| formula | symmetry | case | theory | mean outward relaxation of the nearest neighbours around the defect [Å] | largest displacement of a host atom [Å] |
|---|---|---|---|---|---|
| InGa<sub>6</sub>Sb<sub>7</sub> | P1, no. 1 | neutral Ga vacancy (site 4 of 6), supercell of 28 atoms | GGA-PBEsol | -0.338 | 0.408 |
| ordered Hf<sub>0.25</sub>Ti<sub>1.75</sub>N | Imm2, no. 44 | neutral N vacancy (site 2 of 3), supercell of 36 atoms | r2SCAN meta-GGA | 0.040 | 0.074 |